crystal & symmetry & case & functional & remark & result \\
\hline
non-crystalline SiO2 with 1 mol of OH per 6 mol of Si (simulation cell Si36O75H6) & - & reaction Si-OH + H2O → Si-OH + H2O of one molecule with one Si-OH bond, search over bonds of this kind, lowest result & r2SCAN+rVV10 & barely checked against measurements; the glass is a bond-switching model; probably about 0.2 eV too low, to judge by coupled cluster on molecules & transition-state energy (relative to the free gas and the empty glass) 0.61 eV \\
quartz (SiO2) & P3221, trigonal & (V_O–V_Si) defect complex, charge -1, spin 1/2, about C1 symmetry, nucleus: Si with 4 O at 1.59 to 1.65 Å, 1.59 Å from the atom with the most spin & DD-PBE0 on HSE06 geometries & - & net spin on the atom (in its Voronoi cell) 0.002 electrons \\
α-Al2O3 & - & W_i, charge 0, atom: O with 4 Al at 1.85 to 2.21 Å and 1 W at 2.20 Å, 2.2 Å from the defect & HSE06 ΔSCF on r2SCAN geometries & such values missed their lab check & core-level O 1s binding-energy shift (relative to the perfect crystal) -0.33 eV \\
Σ57 (227)[1-10] symmetric tilt grain boundary in bcc W & - & - & r2SCAN + Landauer transport & this method missed its lab check; may not be converged & specific resistance 1.46 fΩ m²; mean electron reflection probability 55.9 %; Landauer conductance per area 0.3814 ×10¹⁵ S/m² \\
single oxygen vacancy with an added SH unit near the amorphous HfO2/amorphous In2O3 heterointerface & - & 0.6 Å into the a-In2O3 from interface 1 & TASK & one site in one model; a metastable level in HSE06; the glass itself may hold the carrier; the passivant doesn't stay bonded at the defect; the same calculation in HSE06 missed its lab check & transition level above valence band of amorphous In2O3 (+2/+1) 0.25 eV \\
gaseous W(CO)4(PF3) & - & name: tetracarbonyl(trifluorophosphine)tungsten & binary-encounter-Bethe (BEB) theory on Hartree-Fock orbitals with an ωB97M-V threshold & not checked against measurements; its ionization threshold is unsure; Hartree-Fock's electronic state may differ from DFT's & total electron-impact ionization cross section at 10 eV 0.640 Å²; total electron-impact ionization cross section at 12 eV 1.61 Å²; total electron-impact ionization cross section at 15 eV 2.88 Å²; total electron-impact ionization cross section at 20 eV 5.35 Å²; total electron-impact ionization cross section at 30 eV 11.4 Å²; total electron-impact ionization cross section at 50 eV 17.3 Å² \\
MnCl3(OH)²⁻ ion in water solution & - & tetrahedral, sextet & ωB97M-V/SMD//B3LYP-D4 with no outer waters & - & HOMO energy -8.505 eV; LUMO energy (may be a diffuse state) 0.763 eV; continuum solvation energy -746.1 kJ/mol; dipole moment (about the center of mass) 1.79 D \\
formation of surface-bound EtCp and one O adatom from the adsorbed ring species cyclo[C(CH2CH3)(O)CHCHCHCH] on Ir(111) & - & - & rev-vdW-DF2 & - & C-O distance in the transition state (breaking bond) 1.96 Å; magnitude of the transition state's imaginary frequency (rigid slab) 308 cm-1; net Bader charge on the adsorbate in the transition state -0.67 e; zero-point correction to the forward barrier -0.05 eV \\
Ni3Sn & Pmmn, orthorhombic & a < b setting & r2SCAN + Boltzmann transport & this method missed its lab check & phonon-limited resistivity at 295 K (along a) 6.89 μΩ cm; phonon-limited resistivity at 295 K (along b) 9.35 μΩ cm; phonon-limited resistivity at 295 K (along c) 7.53 μΩ cm; phonon-limited resistivity at 295 K (averaged over directions) 7.79 μΩ cm \\
CuAl2 & I4/mcm & Hf on Al's site & PBEsol on r2SCAN geometries & not checked against measurements & solution energy (against bulk Hf and bulk Al) -0.29 eV \\
4H-SiC & P63mc, hexagonal & Ta_Si, 2a site, CN = 4 (C), d_avg = 1.88 Å & r2SCAN with HSE06 band edges + a polaron self-interaction correction & such peaks were too low in GaN & emission peak if radiative (hole capture at charge 0) 2.00 eV \\
180° domain wall on the (010) plane of Pca2_1 HfO2 & - & Pbca-type wall configuration (polar layers in register, tetragonal pattern reversed) at a biaxial strain of -2% across the polar axis & LDA on r2SCAN+rVV10 geometries & not checked against measurements & wall energy -74.7 mJ/m²; barrier for the whole wall to move one step (with oxygen crossing the cation plane) 230.6 mJ/m² \\
In-Ga-O in the amorphous phase (In:Ga at. ratio 1:1) & - & O atom (bonded to 1 In and 3 Ga; 3.75 Å from the defect) at interstitial H (charge +1; as a hydroxyl; nearest metals In at 2.7 Å, In at 2.7 Å, In at 2.7 Å, Ga at 3.0 Å and In at 3.3 Å) & r²SCAN & such values missed their lab check; a learned potential made the glass & quadrupole coupling C_Q of ¹⁷O -3.40 MHz; field-gradient asymmetry η 0.66 \\
rutile GeO2 & - & Mg_Ge & HSE & the host's gap may be too narrow & transition level above valence band (0/-1) 0.50 eV; transition level below conduction band (0/-1) 3.30 eV; transition level above valence band (-1/-2) 0.81 eV; transition level below conduction band (-1/-2) 3.00 eV \\
otherwise H-passivated Si(110) surface & - & reaction C2H2(g) → C2H2* (addition to dangling bonds; one C atom bonds to each site) at two top atoms that surface each other across a trough (bare Si and bare Si), lateral cell area of 1.25 nm² & rev-vdW-DF2//r2SCAN+rVV10 & r2SCAN+rVV10 missed its lab check on barriers & transition-state energy (relative to the separated reactants) -0.11 eV; reverse barrier 2.86 eV \\
elementary step CNHC* + * → CNC* + H* on Ni(111) & - & - & optB88-vdW//rev-vdW-DF2 & the same calculation in rev-vdW-DF2 missed its lab check & activation barrier from the adsorbed reactant 1.30 eV \\